crystal & symmetry & method & E_form [eV atom⁻¹] \\
\hline
AgMnSbO4F2 & P21/c & r²SCAN+U+rVV10 & -1.72 \\